HISS run on ordered LaCuAl0.5Ga2.5 (Amm2, orthorhombic) finished: calculated band gap = 0.0 eV